amorphous Al2O3 on amorphous InGaZn4O7, O atom (bonded to 1 H at 0.97 Å, 1 Al at 1.80 Å and 1 Zn at 2.01 Å; bonded to the added H; 0.1 Å into the amorphous InGaZn4O7 from the interface) at C on O's site with added H (charge 0; spin moment 1 μB; 1.4 Å into the amorphous InGaZn4O7 from the interface) in a stack / PBEsol ΔSCF on HSE06 geometries (remark: atoms' shifts narrowly missed their lab check; one small model of the interface; the mean of any spin-split line; includes a wider rearrangement of the stack; a lower structure may be missing) / O 1s core-level shift with respect to the mean binding energy in the interior of a-InGaZn<sub>4</sub>O<sub>7</sub> without the defect 2.15 eV
gas-phase dissociative ionization e⁻ + HNiPr2 → NHiPr⁺ (rearranged) + iPr + 2 e⁻, parent molecule: diisopropylamine / CCSD(T)//ωB97X-D3(BJ) / thermodynamic threshold (T = 0 K) 8.35 eV